Simulation summary

TiMgO3 (space group P4mm) | PBEsol+U | electron effective mass m* 0.54 m_e
CSi5N8 (space group I-4), -1% uniaxial strain along [001] | DFT (PBEsol) | electron effective mass m* 0.55 m_e
TiZr2HfO8 (space group I-4), uniaxially strained by +3% along [001] | DFT (PBEsol) | electron effective mass m* 2.92 m_e
huebnerite WMnO4, biaxially strained by +4.5% in the (100) plane, cell otherwise fixed | r2SCAN+rVV10 (remark: doubtful) | electron effective mass m* 2.81 m_e
Cd5Hg3Te8 (space group Cm) | TASK | electron effective mass m* 0.08 m_e
KLiTe (space group P4/nmm) | DFT (PBEsol) | electron effective mass m* 0.24 m_e
AlLuSc2O6 (space group R3) | RPBE | electron effective mass m* 3.95 m_e
PbTiO3 (space group Pm-3m), on the lattice of PbSnO3 | rev-vdW-DF2 (remark: doubtful) | electron effective mass m* 0.73 m_e